Simulation summary

Within DFT-PBE, the (111) surface of purple plague (AuAl2) (space group Fm-3m) is found to have a surface energy of 1.03 J/m2. Within r²SCAN+rVV10, the (11-1) surface of Pb2CrO5 (space group C2/m) (no spin) is found to have a surface energy of 0.47 J/m2. A (10-11)-oriented surface of rhombohedral La2Ir3Pt (space group R-3m) was studied in DFT-r2SCAN, where its surface energy equals 1.70 J/m2. A (0001)-oriented surface of trigonal LiY2CI2 (space group P-3m1) (a different cut) was studied in DFT-r2SCAN, where its surface energy equals 0.49 J/m2. Within r²SCAN+rVV10, a (0001)-oriented surface of trigonal SrCd2I6 (space group P-31m) is found to have a surface energy of 0.09 J/m2. The (100) surface of Ca3SbN (space group Pm-3m) was studied in r²SCAN+rVV10 (remark: may be polar), where its surface energy equals 1.16 J/m2. A (001)-oriented surface of tetragonal LaIr2Si2 (space group I4/mmm) (a different cut) was studied in DFT-r2SCAN, where its surface energy equals 1.45 J/m2. Within r²SCAN+rVV10, the (0001) surface of Sr2CuSi (space group P63/mmc) is found to have a surface energy of 0.44 J/m2. Within DFT-PBE, the (100) surface of Ti2Ta (space group I4/mmm) is found to have a surface energy of 1.82 J/m2. Within r²SCAN+rVV10, a (103)-oriented surface of tetragonal Hf2Pd (space group I4/mmm) is found to have a surface energy of 2.02 J/m2. Within r²SCAN+rVV10, a (10-12)-oriented surface of hexagonal LuAuSi (space group P-6m2) is found to have a surface energy of 1.52 J/m2. Within DFT-r2SCAN, a (101)-oriented surface of tetragonal PdAgH (space group P4/mmm) is found to have a surface energy of 0.76 J/m2. A (100)-oriented surface of cubic PaC (space group Fm-3m) was studied in r²SCAN+rVV10, where its surface energy equals 1.67 J/m2. A (001)-oriented surface of tetragonal LiAlGe (space group P4/nmm) was studied in DFT-r2SCAN, where its surface energy equals 0.37 J/m2. A (110)-oriented surface of CaC2-type YC2 was studied in DFT-PBE, where its surface energy equals 0.64 J/m2. Within vdW-DF-cx, a (203)-oriented surface of monoclinic Tl2SnO3 (space group C2/m) is found to have a surface energy of 0.25 J/m2.